Calculated properties

HSE03+SOC predicts that Zn3S2Te (10-10) (P63mc, hexagonal) (slab thickness = 10.3 Å) has a conduction band minimum below the vacuum level of 3.90 eV.